Computed values

Fe<sub>4</sub>TaHf (space group F-43m, #216), Al dopant on a Fe site (Al<sub>Fe</sub>), 1 in every 16 substituted by HSE (remark: doubtful) → M<sub>tot</sub> per cell 30.76 μ_B
CrNi3Te4 (space group P-43m), neutral Te vacancy, 32-atom cell by BLYP (remark: doubtful) → M<sub>tot</sub> per cell 0.026 μ_B
M-NbYO<sub>4</sub>, Se dopant on a Nb site (Se<sub>Nb</sub>), 1 in every 4 substituted by HLE17 → M<sub>tot</sub> per cell 0.998 μ_B, highest spin magnetic moment among all atomic sites 0.277 μ_B
TaK<sub>3</sub>SeTe<sub>3</sub> (space group R3m, #160), neutral Te antisite on the Ta site (Te<sub>Ta</sub>), 32-site supercell by vdW-DF-cx (remark: doubtful: the moment doesn't fit the electron count, so bands are partly filled on this k-mesh) → M<sub>tot</sub> per cell 0.748 μ_B, highest spin magnetic moment among all atomic sites 0.100 μ_B
zinc blende GaN, Ir dopant on a Ga site (Ir<sub>Ga</sub>), 1 in every 16 substituted by DFT-LDA → M<sub>tot</sub> per cell 2 μ_B, highest spin magnetic moment among all atomic sites 0.978 μ_B
Pb<sub>5</sub>Mg<sub>3</sub>S<sub>7</sub>Se (space group Cm, #8), Cl dopant on a S site (Cl<sub>S</sub>) (site 7 of 7), 1 in every 21 substituted by GGA-PBEsol (remark: doubtful) → M<sub>tot</sub> per cell 0.105 μ_B, highest spin magnetic moment among all atomic sites 0.003 μ_B
KBO<sub>2</sub> (space group R-3c, #167), Sn dopant on a B site (Sn<sub>B</sub>), 1 in every 12 substituted by TASK → M<sub>tot</sub> per cell 1 μ_B, highest spin magnetic moment among all atomic sites 0.316 μ_B
TiI2O7 (space group Cmc21), neutral V_I, 40-atom supercell by DFT-LDA → M<sub>tot</sub> per cell 1 μ_B, highest spin magnetic moment among all atomic sites 0.388 μ_B
ZnMg<sub>2</sub>O<sub>3</sub> (space group P4<sub>2</sub>/mmc, #131), In dopant on a Zn site (In<sub>Zn</sub>), 1 in every 4 substituted by DFT-LDA (remark: doubtful) → M<sub>tot</sub> per cell 0.000 μ_B, highest spin magnetic moment among all atomic sites 0.000 μ_B
HgCa<sub>2</sub>Br<sub>6</sub> (space group C2/m, #12), neutral Br vacancy (V<sub>Br</sub>) (next to 2 Ca and 1 Hg), 27-site supercell by SOGGA (remark: doubtful) → M<sub>tot</sub> per cell 0.498 μ_B, highest spin magnetic moment among all atomic sites 0.146 μ_B
Nb<sub>2</sub>SnBaO<sub>8</sub> (space group P-1, #2), neutral Nb vacancy (V<sub>Nb</sub>), 36-site supercell by r²SCAN → M<sub>tot</sub> per cell 1 μ_B, highest spin magnetic moment among all atomic sites 0.314 μ_B
fergusonite NbLaO<sub>4</sub> (space group C2/c, #15), Fe dopant on a Nb site (Fe<sub>Nb</sub>), 1 in every 4 substituted by DFT-LDA → M<sub>tot</sub> per cell 2.999 μ_B, highest spin magnetic moment among all atomic sites 2.066 μ_B